Computed values

formula & functional & remark & log10 of the forward rate constant in s⁻¹ (200 °C) & log10 of the forward rate constant in s⁻¹ (300 °C) & log10 of the forward rate constant in s⁻¹ (400 °C) & log10 of the backward rate constant in s⁻¹ (300 °C, per site at unit coverages) & log10 of the reaction probability per collision from the gas (300 °C) \\
\hline
dissociation step *CH$_3$NH$_2$ → *CH$_3$ + *NH$_2$ on the (110) facet of Mo & harmonic transition-state theory on rev-vdW-DF2 & this method missed its lab check on barriers; a lower path, on which other bonds change too, may exist; probably too high; only an estimate, as no saddle converged & -1.1 & 1.2 & 2.9 & -10.0 & -4.5 \\